the Fe3 Ge1(101̄0) surface (space group P6₃/mmc, hexagonal) was studied in r²SCAN, where its surface energy γ equals 1.79 J/m².
gallium monoxide (GaO) (space group Pnma, orthorhombic) was studied in r2SCAN+rVV10, where its ρ_calc equals 5.86 g/cm^3, its formation energy ΔE_cp relative to the most competing phases equals 66 meV per atom and its E_coh per atom equals 4.67 eV atom⁻¹.
Within PBEsol+DMFT at 600 K with a fixed double counting, Cu1 Mn2 O1 Ti3 (space group Fd3̄m, cubic) (double counting: fixed, bands: pbesol, kelvin: 600) is found to have a magnetic-ion PDOS normalized to the total DOS at the poorer DMFT gap edge (0 when the gap is absent or determined by a wide band) of 0.00 %.
C2 Co2 Eu1 (space group I4/mmm, tetragonal) was studied in r²SCAN, where its ρ_calc equals 8.30 g/cm^3, its formation energy ΔE_cp relative to the most competing phases equals 62 meV per atom, its E_coh per atom equals 5.46 eV atom⁻¹ and its electronic DOS g(E_F) equals 0.30 per eV per atom.